{"compound": "free pair of neutral molybdenum and silver atoms", "system": "most stable electronic state found, E = 0 for the dissociated atoms", "method": "scalar-relativistic r2SCAN", "remark": "not checked against measurements", "interaction energy (0.3 Å apart) [eV]": 11542.9, "interaction energy (0.35 Å apart) [eV]": 7939.1, "interaction energy (0.4 Å apart) [eV]": 5469.7, "interaction energy (0.45 Å apart) [eV]": 3877.5, "interaction energy (0.5 Å apart) [eV]": 2845.5, "interaction energy (0.6 Å apart) [eV]": 1631.4}
{"compound": "AlMe2Cl adsorbed on GaN(0001), with NH2 on three in four of the top Ga atoms and NH3 on the rest", "system": "non-dissociative adsorption, θ = 0.95 nm⁻²", "method": "RPA+rSE@PBEsol//r2SCAN+rVV10", "remark": "not checked against measurements; the slab has an unscreened polarization field; counts from the monomer, though the vapour can be largely dimers", "adsorption energy (negative if bound) [eV]": -1.27}
{"compound": "α-quartz SiO2", "space_group": "P3221", "system": "C on O's site next to interstitial F, charge 0, spin 1/2, about C1 symmetry", "method": "r2SCAN on HSE06 geometries", "net spin on all the C atoms [electrons]": 0.76, "net spin on all the F atoms [electrons]": 0.11, "net spin on all the O atoms [electrons]": 0.10, "net spin on all the Si atoms [electrons]": 0.03}
{"compound": "gas-phase dissociative ionization e⁻ + IrMeCl3 → IrCl3 + CH3⁺ + 2 e⁻", "method": "r2SCAN-D4//ωB97X-D3(BJ)", "remark": "not checked against measurements", "thermochemical threshold energy at 0 K [eV]": 12.34}
{"compound": "HfO2", "space_group": "Pca21, No. 29", "system": "nitrogen at the oxygen position, charge +2, spin 1/2, on the O site with 3 Hf at a mean 2.10 Å, about C1 symmetry, nucleus: Hf with 6 O at 1.99 to 2.28 Å and 1 N at 2.10 Å, 2.1 Å from the atom with the most spin", "method": "DD-PBE0 on HSE06 geometries", "remark": "the electron may be partly the host's own", "net spin on the atom (in its Voronoi cell) [electrons]": 0.002}
{"compound": "SiH-covered Si-terminated Mo5Si3(110)", "system": "slab area 1.01 × 10⁻¹⁴ cm² per cell", "method": "r2SCAN+rVV10//rev-vdW-DF2", "remark": "not checked against measurements; lies above a mixture of thinner and denser layers in rev-vdW-DF2", "mean formation energy per adsorbate (4.0 per nm², against SiH4(g) and H2(g)) [eV]": -0.46}
{"compound": "pristine (10-10) facet of hexagonal wurtzite ZnO", "system": "etch step HCl(g) → Cl (on 1 Zn) + H (on 1 O) (HCl splitting its H-Cl bond, starting over Zn and O), simulation box with 1.34 nm² in-plane area", "method": "r2SCAN+rVV10", "remark": "charges from the smooth valence density", "total Bader charge of the atoms that came from the gas (with the products adsorbed) [e]": 0.02}
{"compound": "amorphous In-Ga-Zn oxide (In:Ga:Zn = 2:3:1)", "system": "Zn atom (bonded to 4 O; 3.71 Å from the defect) at interstitial H (charge -1; as H on metal; nearest metals Zn at 1.6 Å, Ga at 2.6 Å, Ga at 2.7 Å, Ga at 3.1 Å and Ga at 3.1 Å)", "method": "HSE06 on r2SCAN geometries", "remark": "such values missed their lab check; a learned potential made the glass; usually not the lowest form at this charge", "quadrupole coupling C_Q of ⁶⁷Zn [MHz]": 23.7}
{"compound": "vacancy-compensated Er-doped Pca2₁ Hf0.5Zr0.5O2, Er on 6.25% of cation sites and vacancies on 1.56% of O sites", "system": "(001) layer biaxially strained by -2%, one Hf15Zr15Er2O63 quasirandom cell, no configurational averaging", "method": "r2SCAN+rVV10", "mean Born effective charge of Er [e]": 3.94, "mean Born effective charge of Hf [e]": 5.22, "mean Born effective charge of Zr [e]": 5.30, "mean Born effective charge of O [e]": -2.63}
{"compound": "NH2/NH-terminated amorphous Si3N4 (4.3 NH2/nm², 4.3 NH/nm²)", "system": "reaction Ge2H6 → Ge2H5* + H* (with the H going to the surface's N, opening one of the surface's Si-N bonds), 1.16 nm² of surface per supercell", "method": "optB88-vdW//r2SCAN+rVV10", "remark": "r2SCAN+rVV10 missed its lab check on barriers; its edge-sharing tetrahedra may be unusually reactive; one patch of a glass that a learned potential made; the slab has a lower form", "activation barrier (from the adsorbed state) [eV]": 0.77, "transition-state energy (relative to the separated reactants) [eV]": 0.21}
{"compound": "β-Ga2O3", "system": "cobalt at the gallium position, charge -1, spin 3/2, on the Ga site with 6 O at a mean 2.00 Å, about Cs symmetry, nucleus: O with 3 Ga at 1.84 to 2.03 Å and 1 Co at 2.09 Å, 2.09 Å from the atom with the most spin, mean of 3 alike", "method": "DD-PBE0 on HSE06 geometries", "isotropic ¹⁷O hyperfine coupling a [MHz]": -11.8, "axial ¹⁷O hyperfine coupling b (A∥ = a + 2b) [MHz]": -2.43, "net spin on the atom (in its Voronoi cell) [electrons]": 0.033}
{"compound": "amorphous La2Si2O7 network", "system": "reaction La-O + H2O → La-OH + H-O of one molecule with one La-O bond, breaking one 2.36 Å bond picked to give a low-energy product, where the target La has 7 bonds to O and the outgoing O has 3 to La, the breaking one meeting the others at 109° and 110°", "method": "r2SCAN+rVV10", "remark": "a learned potential made the glass", "computed gap of the cell at Γ (before the molecule comes) [eV]": 4.51}
{"compound": "Al_Zr in the TiN(001)–m-ZrO2(010)–TiN(001) capacitor stack with 5.5 surplus O per nm²", "system": "in monoclinic ZrO2, 10.8 Å from the outermost electrode layer at interface 1, site with 7 O nearest neighbours, areal density 9.2×10¹³ cm⁻²", "method": "LAK", "remark": "one site in one model", "charge state at the electrode's Fermi level [e]": -1, "number of Bader electrons that the electrode gains from the defect": -0.38, "Bader charge of the Al atom [e]": 2.60}
{"compound": "unsupported 6-cation-layer slab model of the rutile (P42/mnm) TiO2 (101) surface", "system": "biaxial strain ε = -2%, bare surfaces", "method": "HSE06 on r2SCAN+rVV10 geometries", "remark": "not checked against measurements; the k-mesh can miss a band edge", "electron affinity (from the bulk band edge, mean of both faces) [eV]": 4.29}
{"compound": "bare AlN(10-10)", "system": "O atom (bonded to H and C; donating an H bond to N) of intact adsorbed HCOOH, coverage 1.08 per nm²", "method": "r2SCAN on r2SCAN+rVV10 geometries", "remark": "at best metastable, as a reacted form is lower", "Bader charge of O (ground state) [e]": -1.24, "Bader charge of O (with the core hole, counting its charge) [e]": -0.76, "adsorbate's gain of Bader electrons with the core hole (which overstates the charge transfer)": 0.30}
{"compound": "In-Ga-Zn oxide (amorphous, 1:3:6 metal atomic ratio)", "system": "O atom (of a hydroxyl; neighbours Ga at 1.97 Å (which has 4 O), Zn at 2.09 Å (4 O), In at 2.52 Å (4 O); H at 0.999 Å; 1.0 Å from the defect) at interstitial H (charge -1; as a hydroxyl; nearest metals Ga at 2.4 Å, Zn at 2.6 Å, In at 2.7 Å, In at 2.7 Å and Zn at 3.0 Å)", "method": "r2SCAN", "remark": "not checked against measurements; a learned potential made the glass; metals trap two of the electrons, and in HSE06 such forms are almost never as stable as charge +1; without the cell's charged background, about 0.2 eV higher per unit of positive charge; with the core hole its sign may differ", "initial-state O 1s binding-energy shift (relative to its element's mean in the defect-free film) [eV]": 0.88, "initial-state O 1s binding-energy shift (relative to the same atom without the defect) [eV]": 1.40}
{"compound": "Zr-doped Pca21 HfO2, 50% of cation sites, with (100)-layered dopants occupying adjacent cation planes in sequence", "system": "stress-free Hf16Zr16O64 supercell, uniform ferroelectric switching through the tetragonal phase", "method": "PBEsol", "remark": "the same calculation in r2SCAN+rVV10 missed its lab check; real films switch at far lower fields", "intrinsic coercive field from the path's steepest slope (forward) [MV/cm]": 14.1, "intrinsic coercive field from the path's steepest slope (backward) [MV/cm]": 14.2}
{"compound": "cleavage of adsorbed CH3N into adsorbed CH3 and one N adatom on the Si-terminated (021) face of TiSi2 in the C49 structure (lattice constants ordered a < c < b)", "method": "RPBE//rev-vdW-DF2", "activation barrier from the adsorbed reactant [eV]": 1.76}
{"compound": "InGaZnO4 (amorphous, low density, 5.24 g/cm³)", "system": "Zn atom (bonded to 4 O at 1.91 to 2.09 Å), pristine, quenched model 4", "method": "r2SCAN", "remark": "such values missed their lab check; a learned potential made the glass", "quadrupole coupling C_Q of ⁶⁷Zn [MHz]": 17.4, "field-gradient asymmetry η": 0.82}
{"compound": "YAl3N4", "space_group": "Cm, No. 8", "system": "nickel at the yttrium position, atomically ordered alloy", "method": "r2SCAN with HSE06 band edges", "remark": "less sure for a partly filled d or f shell; a charge may not be stable; the carriers may be the host's own; the host's gap may be too narrow; this method missed its lab check", "transition level above valence band (+3/+2) [eV]": 0.21, "transition level below conduction band (+3/+2) [eV]": 3.50, "transition level above valence band (+2/+1) [eV]": 0.26, "transition level below conduction band (+2/+1) [eV]": 3.45}
{"compound": "NiAl", "space_group": "Pm-3m, No. 221", "system": "self-supporting film (orientation (100), thickness 1.29 nm), 9-atomic-layer slab, Al termination on both surfaces, ordered Cl overlayer adsorbed on the upper one at a coverage of 6.1 atoms/nm²", "method": "PBEsol on rescaled r2SCAN geometries", "remark": "this method missed its lab check on elements' work functions", "work function (mean of the top and bottom faces) [eV]": 4.23}
{"compound": "the reaction MoO(NH)Cl2* → MoO(HCl)NCl* on Mo/N-terminated β-Mo2N(001)", "method": "harmonic transition-state theory on r2SCAN+rVV10//rev-vdW-DF2", "remark": "the same calculation in rev-vdW-DF2 missed its lab check on barriers; a bond is so stretched that an adsorbate may be little more than its pieces", "log10 of the backward rate constant in s⁻¹ (300 °C)": 11.2}
{"compound": "OH-terminated m-ZrO2(-111) (4.5 bridging OH nm⁻²)", "system": "C atom (in C5HF6O2; bonded to 3 F and C; one of 2 alike) of reacted hexafluoroacetylacetone (enol) (split into C5HF6O2 (on Zr) and H (on O)), adsorbate coverage of 0.75 per nm²", "method": "r2SCAN on r2SCAN+rVV10 geometries", "remark": "other products may be lower", "Bader charge of C (ground state) [e]": 1.84, "Bader charge of C (with the core hole, counting its charge) [e]": 0.91, "adsorbate's gain of Bader electrons with the core hole (which overstates the charge transfer)": 0.12, "range of the initial-state C 1s shifts over the like atoms (highest less lowest) [eV]": 0.28}
{"compound": "a-SiO2-coated a-InGaZnO4", "system": "In atom (bonded to 6 O at 2.07 to 2.32 Å; 2.0 Å into the amorphous InGaZnO4 from the interface) in a stack", "method": "PBEsol ΔSCF on HSE06 geometries", "remark": "atoms' shifts narrowly missed their lab check; one small model of the interface", "core-level In 3d binding-energy shift (relative to the mean line inside the amorphous InGaZnO4) [eV]": -0.24, "initial-state part of the In 3d shift (relative to the mean line inside the amorphous InGaZnO4) [eV]": -0.32, "final-state (screening) part of the In 3d shift (relative to the mean line inside the amorphous InGaZnO4) [eV]": 0.08}